Calculated properties

With HISS+SOC, we obtain for CsH₆RbSi in F4̄3m (remark: doubtful: it includes the strain energy of another functional's geometry) an energy of mixing from Cs2SiH6 and Rb2SiH6 in the Fm-3m structure of 4.392 meV/atom.